First-principles data

| compound | symmetry | system | functional | remark | surface formation energy [J m⁻²] |
|---|---|---|---|---|---|
| NiAsO3(1 1 -1) | #1 | - | r²SCAN | may be polar | 0.85 |
| PbAl2Br8(3 1 1) | #12 | - | r2SCAN+rVV10 | - | 0.15 |
| chalcopyrite MgSnAs2(1 0 3) | - | - | r²SCAN | - | 0.73 |
| GaAl2N3(0 1 0) | #8 | - | r²SCAN | - | 2.31 |
| Zn2Sn2As3P(3 1 -1) | #5 | - | r2SCAN+rVV10 | may be polar | 0.93 |
| La3BiO6(1 1 0) | #199 | - | r²SCAN | - | 0.75 |
| TlSn2Se3(10-13) | #164 | - | r2SCAN+rVV10 | perhaps lowered by a distortion | 0.33 |
| Ge3Te4 | R-3m | (01-18) surface | r2SCAN+rVV10 | - | 0.35 |
| Pd3Se2(01-12) | #155 | - | r²SCAN | - | 0.75 |
| Tb2RhAl3(02-21) | #166 | - | r²SCAN | - | 1.40 |
| ordered HgSe0.25S0.75(2 1 1) | #215 | - | r2SCAN+rVV10 | - | 0.34 |
| Sb3Te2(10-12) | #164 | - | r²SCAN | perhaps lowered by a distortion | 0.31 |
| BaHgO2(11-20) | #166 | - | r2SCAN+rVV10 | - | 0.53 |
| GdPt2O4 | I41/a | (211) surface | r²SCAN | - | 1.51 |
| Ti4SiC2(10-10) | #194 | - | r²SCAN | - | 2.20 |
| Pt3ZnB(1 3 0) | #63 | - | r²SCAN | - | 1.25 |
| CuHgInTe3(0 1 0) | #8 | - | r2SCAN+rVV10 | - | 0.39 |
| CuZn3GaS5(0 1 0) | #1 | - | r²SCAN | - | 0.46 |
| ScNi4In(2 1 1) | #216 | nonmagnetic calculation | r2SCAN+rVV10 | - | 2.23 |
| BaNd2ZnO5(1 0 1) | #140 | - | r²SCAN | - | 1.22 |
| SrZnBi2(1 0 3) | #139 | - | r2SCAN+rVV10 | - | 0.59 |
| ordered Cd0.25Zn0.75Se(3 3 1) | #215 | - | r²SCAN | - | 0.53 |
| NiMnFeS4(0 0 1) | #74 | - | r²SCAN | - | 0.70 |
| Hf3ZrN(0 0 1) | #8 | - | r²SCAN | - | 1.94 |
| tetragonal diplatinum silicide(2 1 3) | - | - | GGA-PBEsol | - | 1.65 |
| Pr4SnBi2 | I-42d | (301) surface | r2SCAN+rVV10 | - | 1.00 |
| RbHg2In4(4 1 1) | #139 | - | r2SCAN+rVV10 | - | 0.38 |
| Ac2Ga2Te(10-17) | #166 | - | r2SCAN+rVV10 | - | 1.00 |
| Th2Au3Al4Si2(1 7 0) | #65 | - | r²SCAN | - | 1.41 |
| AgCuZnSnSe4 | I-4 | (213) surface | r²SCAN | may be polar | 0.43 |
| La3SnO(2 1 1) | #221 | - | r2SCAN+rVV10 | - | 1.14 |
| ScHfSn | P63/mmc | (21-30) surface | GGA-PBEsol | - | 1.41 |